compound	space group	functional	average volume per atom [Å³/atom]
GaAl7Ir2Ba2	P2/m	r²SCAN	22